MoSi2(112) surface reaction cyclo[CH(SiI3)CHCHCHCH]* → cyclo[CH(SiI2)CHCHCHCH]* + I* (tetragonal crystal structure, silicon termination) | rev-vdW-DF2 (remark: this method missed its lab check; the barrier may be too low, as DFT didn't follow the whole path) | forward barrier Ea,fwd, referenced to the adsorbed reactant: 0.41 eV | ETS relative to the gas-phase reactant: -1.74 eV
dissociation of adsorbed CH into adsorbed C and H atoms on the N/Ti-terminated TiN(100) surface | optB88-vdW//rev-vdW-DF2 (remark: the same calculation in rev-vdW-DF2 missed its lab check) | forward barrier Ea,fwd, referenced to the adsorbed reactant: 1.42 eV
dissociation step cyclo[C(CH3)(SiCl2)CHCHCHCH]_ads → CpMe_ads + SiCl2_ads on the PtSi(011) slab terminated by Si (bulk cell axes b < a < c) | rev-vdW-DF2 (remark: this method missed its lab check; a much lower path may exist) | forward barrier Ea,fwd, referenced to the adsorbed reactant: 1.48 eV
HI(a) → H(a) + I(a) dissociation step on the Ni/Si-terminated NiSi(111) facet | r2SCAN+rVV10//rev-vdW-DF2 (remark: the same calculation in rev-vdW-DF2 missed its lab check; the saddle is mainly another motion than the bond's breaking) | forward barrier Ea,fwd, referenced to the adsorbed reactant: 0.03 eV | ETS relative to the gas-phase reactant: -0.38 eV
the reaction MoO2Cl2* → MoO2Cl* + Cl* on Mo(110) precovered with 7.1 CH3 per nm², 1.12 nm² cell | r2SCAN+rVV10//rev-vdW-DF2 (remark: the same calculation in rev-vdW-DF2 missed its lab check on clean surfaces' barriers; the layer rearranges into a higher form than its reference, and a lower one may exist) | forward barrier Ea,fwd, referenced to the adsorbed reactant: 0.19 eV | ETS relative to the gas-phase reactant: -3.17 eV | ΔETS relative to the clean surface (gas-phase reference for both): 1.88 eV
POF3(a) → PF3(a) + O(a) on the Rh(211) facet | rev-vdW-DF2 (remark: this method missed its lab check) | forward barrier Ea,fwd, referenced to the adsorbed reactant: 0.07 eV | ETS relative to the gas-phase reactant: -0.79 eV
the reaction Ru(C6H6)(chd)* → Ru(cyclo[CCHCHCHCHCH])(chd)* + H* on Ru(10-15), chd: 1,3-cyclohexadiene | RPBE//rev-vdW-DF2 | forward barrier Ea,fwd, referenced to the adsorbed reactant: 0.28 eV | ETS relative to the gas-phase reactant: -0.75 eV
the reaction CNH2* → CNH* + H* on N-terminated ε-TaN(10-11) | optB88-vdW//rev-vdW-DF2 (remark: the same calculation in rev-vdW-DF2 missed its lab check) | forward barrier Ea,fwd, referenced to the adsorbed reactant: 1.16 eV